## FePtNi10 (C2/m, No. 12), -1.6% uniaxial deformation along [010]
EAM (force field) results
minimum optical phonon frequency ω_min at the Γ point (imaginary modes negative): 81.08 cm-1

## Ti2VC2 (R-3m, No. 166)
DFT-HSE06 results
E_f: -0.77 eV/atom

## LiMgRhH6 (F-43m, No. 216)
PBEsol+DMFT results
highest long-lived on-site d-electron moment in the paramagnetic (PM) phase: 0.023 Bohr magnetons
max. instantaneous d moment: 1.051 Bohr magnetons

## MnRuNiAl (F-43m), +2.25% uniaxial strain along [001], other dimensions held
DFT-r2SCAN results
mean nearest-neighbour distance: 2.563 Å
min. Mn–1NN distance: 2.563 Å
maximum first-shell bond length around manganese: 2.563 Å

## CdSnSe (P3m1)
DFT-r2SCAN results
D_calc: 6.649 g/cc
mean nearest-neighbour distance: 2.902 Å
unit-cell edge length a: 4.028 Å
c-axis lattice parameter: 5.511 Å
mean distance d_avg of the 6 nearest atoms from the Cd site: 2.979 Å

## MgPd5As (P4/mmm, No. 123)
DFT-r2SCAN results
remark: without LO-TO splitting
top zone-centre optical mode: 247 cm-1

## GaAlSb2 (P21/m)
DFT-HSE06 results
computed lowest direct band-gap energy E_dir: 0.740 eV
mh* (harmonic average over directions): 0.211 m0

## Y3PdGa2 (P4/mmm)
DFT (LDA) results
computed electronic band gap: 0.00 eV

## Ag2InSnSb2 (Cm, No. 8)
DFT-PBEsol results
volume per atom: 23.0 A^3/atom

## Mg2Hg2Se3Te (P3m1, No. 156), ε_biax = -1% in the (0001) plane
SevenNet-l3i5+D3(BJ) (machine-learned potential) results
minimum optical phonon frequency ω_min at the Γ point (imaginary modes negative): 16.90 cm-1

## Ag10InSn (C2/m, No. 12), ε_biax = -1.5% in the (001) plane
DFT-HSE06 results
density of states N(E) averaged over approximately EF ± 0.4 eV: 0.240 states/eV per atom
mean biaxial stress (tension positive): -0.454 GPa

## Ca2PtSe (P4/mmm)
DFT-r2SCAN results
remark: doubtful: two programs disagree under PBEsol
CBM effective mass: 0.18 m0

## In6Si5 (R-3c, No. 167)
r2SCAN+D3(BJ)-ATM results
CBM effective mass: 0.06 m0

## Nb3CoAl3Ga2 (P-62m)
PBEsol+DMFT results
highest long-lived on-site d-electron moment in the paramagnetic (PM) phase: 0.321 Bohr magnetons
max. instantaneous d moment: 1.762 Bohr magnetons
m*/m_band: 1.255

## ScAu2Ga4 (R-3m)
DFT-HSE06 results
computed electronic band gap: 0.00 eV

## Na2SrPbCl6 (R3)
DFT-PBEsol results
remark: doubtful
mh* (harmonic average over directions): 7.982 m0

## AuBO2 (Cc)
MACE-MPA-0 (machine-learned potential) results
minimum optical phonon frequency ω_min at the Γ point (imaginary modes negative): 55.08 cm-1

## La2YCl3 (C2/m, No. 12)
DFT (LDA) results
density of states N(E) averaged over approximately EF ± 0.4 eV: 0.872 states/eV per atom

## Rb2AgAuTe2 (P-6m2, No. 187)
PET-MAD-S 1.6+D3(BJ) (machine-learned potential) results
Hill-averaged shear modulus GH: 17.21 GPa
Young's modulus E in the Hill approximation: 43.40 GPa
elastic stiffness c11: 77.29 GPa
elastic stiffness c12: 36.91 GPa
elastic stiffness c13: 13.37 GPa
elastic stiffness c33: 30.74 GPa

## Hg3BiClI2 (Pm), on the lattice of Cd3BiClI2
LDA+SOC results
remark: doubtful: so small a gap may close between the k-points
computed electronic band gap: 0.05 eV

## Ba4AsSe2Cl (P2/m)
DFT-r2SCAN results
minimum optical phonon frequency ω_min at the Γ point (imaginary modes negative): 51.49 cm-1

## delta-Al3Ni2 (P-3m1, No. 164), under +0.75% shear between [0001] and [11-20]
MACE-MPA-0 (machine-learned potential) results
minimum optical phonon frequency ω_min at the Γ point (imaginary modes negative): 180.8 cm-1

## Li2KI3 (P-4m2, No. 115), pressure: 4 GPa
DFT-r2SCAN results
computed lowest direct band-gap energy E_dir: 4.870 eV

## Al2In2N2PAs (Pmm2, No. 25), ε_biax = -1% in the (100) plane
MACE-MPA-0 (machine-learned potential) results
remark: doubtful: it relaxed to a cell whose proportions differ from the given one's by over 8%
volume per atom: 17.4 A^3/atom

## Be4MgSe4Te (Imm2)
DFT-PBEsol results
CBM effective mass: 0.41 m0

## Sr3FeNb2O9 (P-3m1, No. 164)
DFT-r2SCAN results
net spin moment: 0.27 μB/atom

## Ag3UO4 (I4/mmm, No. 139)
DFT-r2SCAN results
volume per atom: 14.7 A^3/atom

## Ti2Ru3P2 (R3m)
DFT-PBEsol results
mh* (harmonic average over directions): 0.363 m0
Hill-averaged shear modulus GH: 85.80 GPa
Young's modulus E in the Hill approximation: 229.1 GPa
elastic stiffness c11: 363.3 GPa
elastic stiffness c12: 166.6 GPa

## Hg2InAlI4 (P1, No. 1)
DFT-PBEsol results
long-wavelength index of refraction (isotropic average): 2.598

## Tl2HfZrS4Cl2 (Pm, No. 6)
DFT-PBEsol results
remark: doubtful
CBM effective mass: 0.80 m0

## HfTiNiW3 (R3m, No. 160)
DFT (LDA) results
remark: doubtful: it includes the strain energy of another functional's geometry
alloy formation enthalpy from the F-43m parent compounds HfTiNi4 and HfTiW4: 110.5 meV atom⁻¹

## Ca2CuO2I (R-3m, No. 166)
DFT-PBEsol results
long-wavelength index of refraction (isotropic average): 2.140
Δn (ne − no): -0.081